DFT results

- Cr3C2 (chrome carbide) (R-3c, No. 167), Fe_{Cr} center, 1/24 substitution: r²SCAN (remark: doubtful) cell length a 4.937 Å, unit-cell edge length c 13.82 Å, mean distance between the dopant and its 4 nearest neighbours 1.986 Å, atomic volume change ΔΩ/Ω_0 4.490 %
- ScNi2Ge3 (I4/mmm): GGA-PBEsol elastic modulus C33 221.2 GPa, elastic modulus C44 54.94 GPa, ν_VRH 0.316, longitudinal sound velocity v_l (polycrystalline) 5.348 km s⁻¹, polycrystalline transverse sound velocity 2.776 km s⁻¹, Debye temperature (elastic) 372.8 K
- Hf2ZrS4Te2 (P-3m1, No. 164): MS-PBEl density of states within about 0.4 eV of the Fermi energy 0.229 states/eV per atom
- (11-20)-oriented SrLaPt2As2 surface (P-3m1, No. 164), t_film = 6.4 Å: AM05 work function φ 3.6 eV
- GaAl7As4Sb4 (R3m, No. 160): GGA-PBEsol cell length a 4.179 Å, unit-cell edge length c 82.05 Å
- Cd3Hg5Be2S2Te8 (Pm, No. 6): HSE06 E_f -0.4 eV atom⁻¹
- Hf2IrSi2 (C2/m, No. 12), Bi_{Si} center, 1/12 substitution: r²SCAN cell length a 8.869 Å, b 8.923 Å, unit-cell edge length c 4.205 Å, mean distance between the dopant and its 9 nearest neighbours 2.820 Å, atomic volume change ΔΩ/Ω_0 3.054 %
- SrCaU2O8 (P2/m), N substituting for O (site 2 of 4), 1 in 16: HSE06 calculated occupied-unoccupied gap 1.740 eV, net spin magnetic moment per cell 1 Bohr magnetons, largest atomic spin magnetic moment 0.709 Bohr magnetons
- Ta3WS6Se2 (Imm2, No. 44): LDA density of states within about 0.4 eV of the Fermi energy 0.533 states/eV per atom
- rock-salt ScS (Fm-3m), Ga substituting for Sc, 1 in 16: LDA density of states within about 0.4 eV of the Fermi energy 0.498 states/eV per atom
- delta-Pd2Al3 (P-3m1), Pb substituting for Al (11-fold site), 1 in 27: optB88-vdW density of states within about 0.4 eV of the Fermi energy 0.244 states/eV per atom
- TaMoS3Se (P3m1, No. 156): r2SCAN+D3(BJ)-ATM+SOC density of states within about 0.4 eV of the Fermi energy 0.329 states/eV per atom
- (1 0 0)-oriented Cs2TiBr5I surface (I4mm, No. 107), t_film = 7.7 Å: HSE06 ionization energy 6.8 eV
- (11-20)-oriented Cd3ZnS4 surface (R3m, No. 160), t_film = 6.0 Å: GGA-PBEsol calculated lowest direct bandgap 1.870 eV
- (0 1 0)-oriented La6P5S surface (C2/m, No. 12), t_film = 12.6 Å: r²SCAN calculated E_gap 0.0 eV
- ScTiSi (P4/nmm), (001) surface, 7.2 Å film: r²SCAN mean distance to the closest neighbouring atom 2.738 Å, film thickness (nucleus to nucleus) 4.844 Å, closest atom–atom distance 2.707 Å